Simulation summary

We ran rev-vdW-DF2 on a single Mo_Rh defect on a site 0.7 Å under the stepped (211) surface of Rh and found that its Mo z-coordinate relative to the top atoms of the clean slab (positive towards vacuum) is -0.77 angstrom, its off-site displacement of Mo is 0.08 angstrom, its nearest-neighbor Mo–Rh distance is 2.57 angstrom, its Bader charge of the molybdenum atom is 0.91 e and its max. host atom displacement is 0.04 angstrom.